Calculated properties

| compound | symmetry | theory | V/N [Å³ per atom] |
|---|---|---|---|
| Al3NAs2 | #119 | LDA | 17.3 |